First-principles data

W_i in alpha-quartz germanium dioxide [No. 152] was studied in r²SCAN with HSE06 band edges (remark: a lower state may be missing; spin-orbit coupling matters here, and is left out; less sure for a partly filled d or f shell; an unsure finite-size correction; the host's gap may be too narrow), where its ε(2+/4+) − Ev equals 2.14 eV and its Ec − ε(2+/4+) equals 3.34 eV.

The S_O-Al_Si associate in alpha-quartz silica (defect charge 0, C1 point symmetry) was studied in RPBE at r²SCAN's lattice, where its interatomic distance d_Al–O from the defect Al, averaged over 3 adjacent O atoms equals 1.720 angstrom.

Within r²SCAN+rVV10//rev-vdW-DF2, the β-Mo2N(001) surface reaction Mo(NH)F(ad) + H(ad) → Mo(NH)(ad) + HF(ad) (Mo/N termination) (remark: the same calculation in rev-vdW-DF2 missed its lab check; the barrier may be far too high, as the path may not begin at the reactant's lowest pose) is found to have an activation barrier from reactants adsorbed at infinite separation of 2.94 eV.

the aqueous equilibrium [Bi(C3H4N2)(H2O)7]³⁺ ⇌ [Bi(C3H4N2)(OH)(H2O)5]²⁺ + H2O + H⁺ (ligand, in any protonation state: imidazole) was studied in LC-ωPBE-D3(BJ)/SMD//B3LYP-D4 with no outer waters and a literature proton hydration energy (remark: the same calculation in ωB97M-V/SMD missed its lab check; the method's mean absolute error on like measurements is 4.1 log units), where its acid dissociation exponent at 25 °C equals 0.3.

GaN:Sc (41.7 cat%), layered hexagonal structure with the layers fixed flat (film constrained in plane to the (0001) net of the wurtzite phase, equibiaxial strain -2%, alloy modeled by one Ga28Sc20N48 SQS) was studied in r2SCAN (remark: not checked against measurements), where its film energy relative to the wurtzite-type film equals 392.1 meV per formula unit.

An O atom (bonded to 1 In and 2 Ga at 1.83 to 2.13 Å) in amorphous indium gallium zinc oxide with an atomic ratio of In:Ga:Zn = 1:3:6 (non-defective cell, melt-quench realization 2) was studied in HSE06 on r²SCAN geometries (remark: such values missed their lab check; a learned potential made the glass), where its ¹⁷O quadrupolar coupling constant C_Q equals 4.84 MHz.

an extra Bi atom in hydrogenated amorphous silicon carbonitride (SiCN:H) with 39% H (charge +3, mean over cells' lowest sites) was studied in r2SCAN (remark: this method missed its lab check; the glass is a bond-switching model), where its shortest Bi–X distance (X = any atom) equals 2.14 angstrom.

Within B2GP-PLYP-D3(BJ)//ωB97X-D3(BJ), the dissociation of gaseous Ru(CO)3 into Ru(CO)2 and CO (remark: not checked against measurements) is found to have a BDE(0 K) of 1.74 eV.

Within PBEsol, orthorhombic ZrPdSb [No. 62] (relaxed using the r2SCAN functional, b the shortest axis and c the longest) is found to have a (ρ₀λ)_a, constant mean free path of 20.7 ×10⁻¹⁶ Ω m², a ρλ along the b axis at constant λ of 40.1 ×10⁻¹⁶ Ω m², a product of bulk resistivity and electron mean free path for current along c, with constant mean free path of 28.4 ×10⁻¹⁶ Ω m² and a resistivity scaling figure of merit ρλ (constant-λ approximation, from orientation-averaged σ) of 27.7 ×10⁻¹⁶ Ω m².

A free-standing (001) slab, 1.18 nm thick, of tetragonal niobium arsenide (NbAs) [No. 109] (8-atomic-layer asymmetric slab, ordered N adsorption on the Nb-terminated top side at 8.3 × 10¹⁴ atoms/cm², 300 K, conduction along the low-conductance in-plane <100> axis) was studied in PBEsol + non-self-consistent spin-orbit coupling on rescaled r²SCAN geometries (remark: not checked against measurements), where its conductance per unit width in the ballistic limit equals 5.23 G₀/nm, its ballistic conductance per unit area equals 0.347 ×10¹⁵ S/m², its area-normalized ballistic conductance relative to bulk equals 7.48 and its relative conductivity σ/σ_bulk (constant-τ approximation, same τ for both) equals 5.64.

CHCHCHCCHC(a) → CCHCHCCHC(a) + H(a) on the Rh(111) facet was studied in harmonic transition-state theory on r²SCAN+rVV10//rev-vdW-DF2 (remark: the same calculation in rev-vdW-DF2 missed its lab check on barriers; the slab's lower magnetic state isn't used), where its log10(k1/s⁻¹), forward step, T = 200 °C equals 10.9, its log10(k1/s⁻¹), forward step, T = 300 °C equals 11.4, its log10(k1/s⁻¹), forward step, T = 400 °C equals 11.7 and its log10 of the reverse rate constant in s⁻¹ at 300 °C, per site at unit coverages equals 7.6.

V_Ga in monoclinic IGZO (InGaZnO4) [No. 10] (Ga and Zn ordered in rows, charge 0, spin 1/2, about C1 symmetry, nucleus: In with 6 O at 2.12 to 2.34 Å, 2.34 Å from the atom with the most spin) was studied in HSE06 (remark: the state is in doubt; the isotropic part lacks core polarization), where its indium-115 isotropic HFC constant equals -39.1 MHz and its ¹¹⁵In dipolar hyperfine coupling T (A∥ = A_iso + 2T) equals 8.77 MHz.

Within PBE0-D3(BJ)//ωB97X-D3(BJ), gaseous SiMe2(OSiMe3) (name: dimethyl(trimethylsiloxo)silicon) (remark: not checked against measurements) is found to have an IE_v of 7.10 eV, an adiabatic ionisation energy of 5.79 eV, a VEA of 0.21 eV, an AEA of 0.90 eV and a VDE of the anion of 1.58 eV.

YRhB4 [Pbam] (r2SCAN structure, axes c < a < b) was studied in r²SCAN+SOC, where its specific Sharvin conductance, (111) plane equals 0.260 ×10¹⁵ S/m².

Within a collision-limit estimate on r²SCAN-D4//PBE0-D3(BJ), the gas-phase reaction WF2 → WF + F (remark: not checked against measurements; spin-orbit coupling is treated only roughly; a ground state's spin is unsure) is found to have an upper-limit estimate of log10(k∞ / s⁻¹) at T = 200 °C of -43.8, an upper-limit estimate of log10(k∞ / s⁻¹) at T = 300 °C of -33.1 and an upper-limit estimate of log10(k∞ / s⁻¹) at T = 400 °C of -25.5.

the gas-phase dissociation Ru(CO)3(NCMe)⁺ → Ru(CO)3 + MeCN⁺ (NCMe: acetonitrile) was studied in ωB97M-V//ωB97X-D3(BJ) (remark: not checked against measurements; far from the other functionals), where its dissociation energy D_0 equals 7.00 eV.

Cl at the coincidence interface of Ir(111) with TiN(001) (one solute atom per 1.02 nm², matched at 16:11 surface cells, rotated by 4.3°, TiN strained by 3.6% and 0.3%) was studied in PBEsol (remark: the same calculation in r2SCAN missed its lab check; an idealized interface, with no sites tried inside the TiN), where its effect of solute on work of separation, per solute atom, Rice-Wang (positive = cohesion-enhancing, negative = embrittling), TiN-side fracture surface carrying the solute equals -4.15 eV.

the gas-phase oxidative addition Ru(PhEt) + H2 → RuH2(PhEt) (PhEt: ethylbenzene) was studied in ωB97M-V//ωB97X-D3(BJ) (ωB97X-V for some structures) (remark: this method missed its lab check on transition metals' reaction enthalpies), where its 298 K reaction enthalpy equals -133.9 kJ mol⁻¹, its ΔrG(100 °C, 1 bar) equals -87.3 kJ mol⁻¹, its ΔrG(200 °C, 1 bar) equals -74.3 kJ mol⁻¹, its ΔrG(300 °C, 1 bar) equals -61.1 kJ mol⁻¹ and its ΔrG(400 °C, 1 bar) equals -47.8 kJ mol⁻¹.

Within r²SCAN-D4//ωB97X-D3(BJ), gaseous TeH(NEtMe) (name: (ethylmethylamido)hydridotellurium) (remark: not checked against measurements; the ion is at best metastable) is found to have an adiabatic ionisation energy of 7.15 eV.

A full inhibitor layer of pyrrole (bound by pyrrole → C4H4N* + ½ H2) on pristine TiN(100) (A = 1.78 nm², θ = 3.9 molecules nm⁻²) was studied in r²SCAN+rVV10, where its Φ equals 4.45 eV.

Within r²SCAN+rVV10//rev-vdW-DF2, CHCHCC(ads) → C2H2(ads) + C2(ads) on Mo(110) (remark: the same calculation in rev-vdW-DF2 missed its lab check) is found to have a forward activation barrier from the adsorbed reactant of 0.23 eV.

O vacancy with 2 added F atoms near the amorphous HfO2/amorphous InGaZn4O7 interface (in the amorphous InGaZn4O7, 2.7 Å away from interface 1) was studied in HSE06 (remark: one site in one model; shallow levels aren't counted; includes a wider rearrangement of the stack), where its equilibrium charge state over the entire bandgap of amorphous InGaZn4O7 equals 0.00 e.

Within HSE06 on r²SCAN+rVV10 geometries, polar Pca2₁ ZrO2 containing Sr on 3.12% of cation sites together with compensating O-site vacancies on 1.56% of O sites ((001) film, biaxial strain ε = -2%, one Zr31SrO63 quasirandom cell, lowest-lying unconstrained +P to −P path found, 32 f.u.) (remark: not checked against measurements; the path passes a structure below both polar states) is found to have a ferroelectric switching energy barrier of 28.9 meV per formula unit.

Within r2SCAN, the C_O-Be_Ga associate in monoclinic gallium oxide (charge +3, at a 6-fold site of Ga and a 4-fold site of O, C1 but nearly Cs symmetry, local vibrational mode: the 2nd highest of 3) is found to have a KE(defect C)/KE(mode) of 0.54, a proportion of the vibrational mode's kinetic energy carried by an O neighbour 1.29 Å away from the C of the defect (greater share of 2 such neighbours) of 0.24 and a KE(O)/KE(mode) for O at 1.29 Å from defect C (lower ratio of 2 such atoms) of 0.20.